DFT results

Compound & Method & Remark & Density [g/cc] & Modulus of elasticity in tension [GPa] & Average number of nearest neighbors per cation & Average distance between bonded atoms [angstrom] & E_form [eV per atom] \\
\hline
amorphous Ta41Ti34Hf25 oxide & r2SCAN+rVV10 & a learned potential made the glass & 7.091 & 109 & 5.84 & 1.999 & -3.27 \\